{"formula": "Mg2Sr3BaAs4", "sg": "#8", "xc": "DFT-r2SCAN", "volumetric mass density [g/cm^3]": 4.157, "mean distance to the closest neighbouring atom [Å]": 2.869, "unit-cell edge length a [Å]": 16.71, "unit-cell edge length b [Å]": 4.467, "c lattice constant [Å]": 8.011, "conventional unit-cell parameter β [°]": 90.72}
{"formula": "Al3Rh2Nb", "sg": "#123", "case": "(001) in-plane biaxial strain of -2%", "xc": "DFT-r2SCAN", "average volume per atom [Å³ per atom]": 14}
{"formula": "wurtzite-derived Mg2SbN3", "case": "-2.4% strain applied along the [001] axis", "xc": "DFT-r2SCAN", "unit-cell edge length a [Å]": 10.33, "unit-cell edge length b [Å]": 5.931, "c lattice constant [Å]": 5.229, "volumetric mass density [g/cm^3]": 4.405, "mean distance to the closest neighbouring atom [Å]": 2.005, "shortest N–neighbor distance in the first coordination shell [Å]": 1.954}
{"formula": "InLi2BS4", "sg": "#82", "xc": "PET-OMat-S (machine-learned potential)", "bulk modulus B [GPa]": 48}
{"formula": "ZnRu2W", "sg": "#225", "xc": "vdW-DF3-opt1", "lowest optical-branch frequency at the BZ center (negative for an imaginary mode) [cm^-1]": 134.9}
{"formula": "SrPbTi2O6", "sg": "Pmm2", "xc": "DFT-HSE06", "volumetric mass density [g/cm^3]": 6.535, "mean distance to the closest neighbouring atom [Å]": 2.006, "unit-cell edge length a [Å]": 3.880, "unit-cell edge length b [Å]": 7.779, "c lattice constant [Å]": 4.096, "mean Sr-site bond distance (CN = 8) [Å]": 2.673}
{"formula": "HfBi2CaO6", "sg": "#146", "xc": "DFT-PBEsol", "εs": 37}
{"formula": "VS2", "sg": "#136", "xc": "DFT-HSE06", "average volume per atom [Å³ per atom]": 17}